DFT results

[LAK on r2SCAN geometries] amorphous In-Ga-Zn oxide (In:Ga:Zn = 3:1:1), In atom (neighbours O at 2.02, 2.08, 2.14 and 2.27 Å; nearest metal In at 3.11 Å; 3.53 Å from the defect) at an O vacancy (charge +2; the missing O was bonded to 2 In and 2 Zn; nearest metals In at 2.0 Å, In at 2.2 Å, Zn at 2.6 Å, Zn at 2.9 Å and Zn at 3.1 Å) (remark: such values missed their lab check, which had only other elements; a learned potential made the glass; includes a lasting rearrangement of the glass; the sign means little, as η is near 1): ¹¹⁵In nuclear quadrupole coupling constant (C_Q) = -340 MHz, quadrupolar asymmetry = 0.97